First-principles data

Q: What does CCSD(T)//ωB97X-D3(BJ) give for the SeF$_{4}$ + F⁺ + 2e⁻ channel in the electron ionization of gas-phase SeF$_{5}$ (remark: not checked against measurements)?
A: The thermodynamic energy threshold E$_{thr}$ at 0 K is 18.53 eV.

Task: estimate the CCSD(T)//ωB97X-D3(BJ) result for the CrOBr$_{2}$ + O⁻ channel of DEA to gaseous CrO$_{2}$Br$_{2}$ (remark: not checked against measurements; some of this molecule's thresholds have a large triples correction; spin-contaminated).
Answer: thermodynamic energy threshold E$_{thr}$ at 0 K 3.14 eV

Task: estimate the r²SCAN-D4//ωB97X-D3(BJ) result for F atom elimination from SnFBr$_{2}$ upon gas-phase electron capture to leave the SnBr$_{2}$⁻ anion (remark: not checked against measurements).
Answer: thermodynamic energy threshold E$_{thr}$ at 0 K 1.39 eV

Q: What does CCSD(T)//ωB97X-D3(BJ) give for Br⁻ formation from gaseous SnHBr$_{2}$ by electron-induced ion-pair dissociation, leaving SnHBr⁺ (remark: not checked against measurements)?
A: The thermodynamic energy threshold E$_{thr}$ at 0 K is 7.59 eV.

Task: estimate the PBE0-D3(BJ)//ωB97X-D3(BJ) result for the gas-phase dissociative electron attachment e⁻ + Mo(NtBu)H → Mo(NtBu) + H⁻ (remark: not checked against measurements; a ground state's spin is unsure).
Answer: thermodynamic energy threshold E$_{thr}$ at 0 K 2.59 eV

Q: What does PBE0-D3(BJ)//ωB97X-D3(BJ) give for the gas-phase dissociative electron attachment e⁻ + BuPO3H2 → nBu⁻ + PO(OH)2 (parent molecule: butylphosphonic acid) (remark: not checked against measurements)?
A: The thermodynamic energy threshold E$_{thr}$ at 0 K is 3.93 eV.

Q: What does CCSD(T)//ωB97X-D3(BJ) give for the GeF$_{2}$(OH) + F⁺ + 2e⁻ channel in the electron ionization of gas-phase GeF$_{3}$(OH) (remark: not checked against measurements)?
A: The thermodynamic energy threshold E$_{thr}$ at 0 K is 22.82 eV.

Task: estimate the PBE0-D3(BJ)//ωB97X-D3(BJ) result for SiH$_{2}$⁻ formation from gaseous SiH$_{2}$(AsH$_{3}$) by electron-induced dipolar dissociation with loss of AsH$_{3}$⁺ (remark: not checked against measurements).
Answer: thermodynamic energy threshold E$_{thr}$ at 0 K 9.43 eV

Task: estimate the B2GP-PLYP-D3(BJ)//ωB97X-D3(BJ) result for the gas-phase dissociative ionization e⁻ + TeMe(NCO) → TeMe + NCO⁺ + 2 e⁻ (remark: not checked against measurements).
Answer: thermodynamic energy threshold E$_{thr}$ at 0 K 14.36 eV

Task: estimate the CCSD(T)//ωB97X-D3(BJ) result for the gas-phase dissociative ionization e⁻ + GaCl2(OH) → GaCl2 + OH⁺ + 2 e⁻ (remark: not checked against measurements).
Answer: thermodynamic energy threshold E$_{thr}$ at 0 K 17.27 eV

Task: estimate the ωB97M-V//ωB97X-D3(BJ) result for the gas-phase dissociative electron attachment e⁻ + TiCl(OEt) → Ti(OEt)⁻ + Cl (remark: not checked against measurements).
Answer: thermodynamic energy threshold E$_{thr}$ at 0 K 4.50 eV

Task: estimate the r²SCAN-D4//ωB97X-D3(BJ) result for the gas-phase dissociative electron attachment e⁻ + GeH3(NMe2) → GeH3⁻ + NMe2 (remark: not checked against measurements).
Answer: thermodynamic energy threshold E$_{thr}$ at 0 K 1.15 eV

Task: estimate the CCSD(T)//ωB97X-D3(BJ) result for the gas-phase electron–SbH$_{2}$Br collision process yielding the SbHBr⁺ fragment ion, a neutral H atom and 2 free electrons (remark: not checked against measurements).
Answer: thermodynamic energy threshold E$_{thr}$ at 0 K 10.96 eV

Q: What does B2GP-PLYP-D3(BJ)//ωB97X-D3(BJ) give for the gas-phase dissociative electron attachment e⁻ + GeH3(NEtMe) → GeH3 + NEtMe⁻ (remark: not checked against measurements)?
A: The thermodynamic energy threshold E$_{thr}$ at 0 K is 2.46 eV.

Task: estimate the CCSD(T)//ωB97X-D3(BJ) result for Cl⁻ formation from gaseous Al(SiH$_{3}$)Cl$_{2}$ by electron-induced ion-pair dissociation, leaving Al(SiH$_{3}$)Cl⁺ (remark: not checked against measurements).
Answer: thermodynamic energy threshold E$_{thr}$ at 0 K 8.28 eV

Q: What does r²SCAN-D4//ωB97X-D3(BJ) give for the dipolar dissociation (DD) channel e + AcOH → H⁻ + [CH$_{2}$C(O)OH]⁺ + e (gas phase, rearranged cation) (parent molecule: acetic acid) (remark: not checked against measurements)?
A: The thermodynamic energy threshold E$_{thr}$ at 0 K is 11.76 eV.